## trigonal WSeTe (#164)
SCAN results
calculated band-gap energy: 0.7 eV

## ordered Sc$_{0.5}$In$_{0.5}$N, (010)-oriented slab, approx. thickness: 8 Å, orientation: {110} (parent cubic basis)
DFT (PBEsol) results
calculated band-gap energy: 0.0 eV

## rhombohedral GaAl$_{4}$P$_{4}$As(11$\bar{2}$0) slab (#160), 3.9 Å thick
AM05 results
calculated band-gap energy: 2.2 eV

## triclinic ScTaO$_{4}$(010) slab (#2), 10.2 Å thick
hybrid DFT (HSE06) results
calculated band-gap energy: 3.4 eV